First-principles data

compound	symmetry	theory	V/N [Å³ per atom]
monoclinic ordered WSi0.5Ge0.5	P2/m	HSE06	14.8